First-principles data

monoclinic GeHfO8Ti2 [P2, #3] (+1.2% (001) biaxial strain) was studied in r2SCAN, where its energy relative to the unstrained cell equals 3.117 meV/atom and its mean in-plane stress, positive in tension equals 3.697 GPa.